DFT results

Formula, Case, Theory, Remark, Work function of the uncoated surface [eV]
adsorbate-free Al(111) surface, "ordered monolayer of the phosphonic acid C12H24F3O3P (R-PO(OH)2 → RPO3H* + ½ H2, R = 12,12,12-trifluorododecyl), molecular coverage 3.63 nm⁻², 1 per periodic cell", r2SCAN+rVV10 on rev-vdW-DF2 geometries, not checked against measurements, 4.17
bare Ir(111), "ordered monolayer of the thiol C12H10S (R-SH → RS* + ½ H2, R = biphenyl-4-yl), 3.93 molecules per nm², 2 per cell", optB88-vdW on rev-vdW-DF2 geometries, not checked against measurements; noisy by about 0.05 eV, 5.78
bare NiAl(110), "ordered monolayer of the thiol C10H5F17S (R-SH → RS* + ½ H2, R = 1H,1H,2H,2H-perfluorodecyl), 2.89 molecules per nm², 1 per cell", optB88-vdW on rev-vdW-DF2 geometries, not checked against measurements; noisy by about 0.05 eV, 4.90